First-principles data

GGA-PBEsol run on Pd grain-boundary diffusion in fcc Au along the Σ5 (310)[001] symmetric tilt boundary (remark: the same calculation in r2SCAN missed its lab check; may depend on the cell's width) finished: Em^[001] (Pd interstitial/interstitialcy) = 0.52 eV, Em^[1-30] (Pd interstitial/interstitialcy) = 0.52 eV